First-principles data

substitutional nitrogen impurity (N_O) in amorphous InGaZnO4; HISS (remark: a learned potential made the glass; not checked against measurements, and a related check on crystals missed); standard deviation among sites of the thermodynamic charge transition level (+1/-1): 0.25 eV; RMS deviation of E(+1/-1) − EV from its site average: 0.26 eV